Computed values

Task: estimate the LAK on r²SCAN geometries result for an O atom (bonded to 1 In, 1 Ga and 2 Zn; 3.03 Å from the defect) at an O vacancy (charge 0; the missing O was bonded to 1 In and 3 Zn; nearest metals Zn at 1.6 Å, In at 1.7 Å, Zn at 1.8 Å, Zn at 2.8 Å and Zn at 3.3 Å) in non-crystalline InGaZnO4 (remark: such values missed their lab check; a learned potential made the glass; includes a lasting rearrangement of the glass).
Answer: quadrupole coupling C_Q of ¹⁷O 2.06 MHz